[PBEsol] HfZrN₂ (R3̄m, no. 166): resistivity–mean free path product in the basal plane = 6.994 10⁻¹⁶ Ω m², ρλ product along [001] = 7.974 10⁻¹⁶ Ω m², ΔE (vs. P63/mmc phase) = 25.92 meV per atom
[PBEsol] Mo₂InC (P6̄m2, no. 187): resistivity–mean free path product in the basal plane = 9.429 10⁻¹⁶ Ω m², ρλ product along [001] = 18.18 10⁻¹⁶ Ω m²
[PBEsol] AuCuCoSn (P3m1, no. 156), under 10 GPa pressure: resistivity–mean free path product in the basal plane = 10.67 10⁻¹⁶ Ω m², ρλ product along [001] = 14.81 10⁻¹⁶ Ω m²
[r2SCAN] Ba2Au (R-3m), on the lattice of Ba2Pt: resistivity–mean free path product in the basal plane = 25.66 10⁻¹⁶ Ω m², ρλ product along [001] = 17.11 10⁻¹⁶ Ω m²
[r2SCAN] Ti2HfZn (I4/mmm): resistivity–mean free path product in the basal plane = 18.07 10⁻¹⁶ Ω m², ρλ product along [001] = 23.75 10⁻¹⁶ Ω m²
[PBEsol] RhIr2Al3 (P4/mmm): resistivity–mean free path product in the basal plane = 20.19 10⁻¹⁶ Ω m², ρλ product along [001] = 25.63 10⁻¹⁶ Ω m², Hill-averaged Poisson ratio = 0.285, longitudinal wave speed cL in a polycrystal = 5.761 km s⁻¹, vt (polycrystal) = 3.159 km s⁻¹, θD from elastic constants = 442.9 K
[r2SCAN] Mg₂NbIn (P4/mmm, no. 123): resistivity–mean free path product in the basal plane = 21.55 10⁻¹⁶ Ω m², ρλ product along [001] = 21.60 10⁻¹⁶ Ω m²
[r2SCAN] trigonal BaSi2 (P-3m1), -0.75% biaxial strain in the (0001) plane: resistivity–mean free path product in the basal plane = 26.87 10⁻¹⁶ Ω m², ρλ product along [001] = 34.00 10⁻¹⁶ Ω m², elastic strain energy = 1.276 meV per atom, average in-plane normal stress (+ tensile, − compressive) = -1.079 GPa
[r2SCAN] TaGe₂ (tantalum digermanide) (I4/mmm, no. 139): resistivity–mean free path product in the basal plane = 12.35 10⁻¹⁶ Ω m², ρλ product along [001] = 18.15 10⁻¹⁶ Ω m²
[r2SCAN] Zr₂GeC (R3̄m, no. 166): resistivity–mean free path product in the basal plane = 12.68 10⁻¹⁶ Ω m², ρλ product along [001] = 18.90 10⁻¹⁶ Ω m²
[optB88-vdW] Sc₂N (R3̄m, no. 166): resistivity–mean free path product in the basal plane = 9.802 10⁻¹⁶ Ω m², ρλ product along [001] = 41.97 10⁻¹⁶ Ω m²
[r2SCAN] AlSc₂Zr (P4/mmm, no. 123), using the MgSc₂Zr cell parameters: resistivity–mean free path product in the basal plane = 14.08 10⁻¹⁶ Ω m², ρλ product along [001] = 27.14 10⁻¹⁶ Ω m²